BiZn2ScO6 (R3)
functional: DFT (r2SCAN)
specific heat capacity at constant volume c_V (T = 298 K): 0.414 J/g·K

Bi2Sr4O (#107)
functional: r²SCAN+rVV10
specific heat capacity at constant volume c_V (T = 298 K): 0.214 J/g·K

chalcopyrite CdGeP2 (#122)
functional: DFT (r2SCAN)
specific heat capacity at constant volume c_V (T = 298 K): 0.360 J/g·K

Ag2TlAsS4 (#23)
functional: DFT (r2SCAN)
specific heat capacity at constant volume c_V (T = 298 K): 0.298 J/g·K

distorted inverse spinel VCuLiO4
functional: DFT (r2SCAN)
specific heat capacity at constant volume c_V (T = 298 K): 0.704 J/g·K

BiMgSrF (#129)
functional: r²SCAN+rVV10
specific heat capacity at constant volume c_V (T = 298 K): 0.277 J/g·K

MgGeAs2 (#122)
functional: DFT (r2SCAN)
specific heat capacity at constant volume c_V (T = 298 K): 0.372 J/g·K

CdV2P4O14 (#2)
functional: r²SCAN+U
specific heat capacity at constant volume c_V (T = 298 K): 0.597 J/g·K

Y4N2S3 (#12)
functional: DFT (r2SCAN)
specific heat capacity at constant volume c_V (T = 298 K): 0.403 J/g·K

WTiO4 (#10)
functional: r²SCAN+U
specific heat capacity at constant volume c_V (T = 298 K): 0.382 J/g·K

RhAlF6 (#148)
functional: DFT (r2SCAN)
specific heat capacity at constant volume c_V (T = 298 K): 0.626 J/g·K

ZrMgY2O6 (#14)
functional: DFT (r2SCAN)
specific heat capacity at constant volume c_V (T = 298 K): 0.503 J/g·K

Sr2BiGaSe5 (Cmc21)
functional: r²SCAN+rVV10
specific heat capacity at constant volume c_V (T = 298 K): 0.255 J/g·K

TlNaF4 (#152)
functional: DFT (r2SCAN)
specific heat capacity at constant volume c_V (T = 298 K): 0.439 J/g·K

Bi2FeCrO6 (R3)
functional: r²SCAN+U
specific heat capacity at constant volume c_V (T = 298 K): 0.325 J/g·K

TmRbS2 (#166)
functional: r²SCAN+rVV10
specific heat capacity at constant volume c_V (T = 298 K): 0.294 J/g·K